Computed values

Compound, Symmetry, Case, Method, Remark, Energy of substitution [eV]
Nb2CP MAX phase, -, "nitrogen-for-carbon substitution (N_C), 1 in 8", SevenNet-l3i5 (machine-learned potential), -, -0.7
Y2CH2, "P-3m1, trigonal", "boron-for-carbon substitution (B_C), 1 in 6", PET-MAD-S 1.6 (machine-learned potential), -, 1.6
Nb2CN, "R-3m, rhombohedral", "bismuth-for-niobium substitution (Bi_Nb), 1 in 14", DFT-LDA, -, 6.8
diamond cubic Si, "Fd-3m, cubic", "arsenic at a substitutional site (As_Si), 1 in 32", PET-OMAD-S (machine-learned potential), -, 0.4
Zn3Hg2S2Te3, "Cm, monoclinic", "aluminum-for-zinc substitution (Al_Zn) (site 1 of 3), 1 in 9", GGA-PBEsol, -, 0.7
In2AsSb, "P-4m2, tetragonal", "tin-for-arsenic substitution (Sn_As), 1 in 8", PBE+D3(BJ), doubtful: it includes the strain energy of another functional's geometry, 0.8
Ga4TeSe3, "P3m1, trigonal", "zinc-for-gallium substitution (Zn_Ga) (site 2 of 4), 1 in 16", DFT-LDA, doubtful: it includes the strain energy of another functional's geometry, 0.5
Zn5MgO6, "P3m1, trigonal", "phosphorus-for-oxygen substitution (P_O) (site 2 of 6), 1 in 18", SevenNet-l3i5 (machine-learned potential), -, 4.0
TiNbAlC, P-6m2, "Cd substituting for Al (next to 6 Al and 6 Nb), 1 in 8", GGA-PBEsol, -, 1.0
CaSrC2As4, "Pmmm, orthorhombic", "lanthanum-for-strontium substitution (La_Sr), 1 in 4", revPBE, doubtful: it includes the strain energy of another functional's geometry, 0.1
Mo2S3Se, "P3m1, trigonal", "arsenic-for-sulfur substitution (As_S) (site 3 of 3), 1 in 12", optB86b-vdW, doubtful: it includes the strain energy of another functional's geometry, 2.0
In2NP, "P3m1, trigonal", "carbon-for-nitrogen substitution (C_N), 1 in 9", GGA-PBE, -, 1.6
MoWTi2Si4, "Pmm2, orthorhombic", "zirconium-for-titanium substitution (Zr_Ti) (next to 4 Mo, 6 Si and 2 Ti), 1 in 8", r²SCAN, doubtful: it includes the strain energy of another functional's geometry, 0.5
AlIn5P4As2, "Cm, monoclinic", "lead-for-indium substitution (Pb_In) (site 5 of 5), 1 in 15", r²SCAN, doubtful, 1.5
HgTe, P3221, "In substituting for Hg, 1 in 12", PBE+D4, doubtful: it includes the strain energy of another functional's geometry, -0.2
Ti4HfSe10, "P-3m1, trigonal", "tantalum-for-titanium substitution (Ta_Ti) (site 2 of 2), 1 in 12", GGA-PBE, doubtful: it includes the strain energy of another functional's geometry, 0.9